{"formula": "Zr(MeCp)2Me(OMe) adsorbed on α-cristobalite SiO2(101) with 4.9 single silanols per nm²", "case": "non-dissociative adsorption, θ = 0.61 nm⁻²", "xc": "HSE06-D3//r2SCAN+rVV10", "remark": "the same calculation in r2SCAN+rVV10 missed its lab check", "adsorption energy E_ads (negative = exothermic) [eV]": -1.22}
{"formula": "SiH2(NEt2)2 adsorbed on amorphous InGaZnO4 with 6.9 OH per nm²", "case": "non-dissociative adsorption, θ = 0.43 nm⁻²", "xc": "ωB97M-V//r2SCAN+rVV10", "remark": "not checked against measurements; one small patch, and a learned potential made the glass; the surface is metastable, as it has a lower form; at best metastable, as a reacted form is lower in r2SCAN+rVV10; a bond of the surface opens", "adsorption energy E_ads (negative = exothermic) [eV]": -1.74}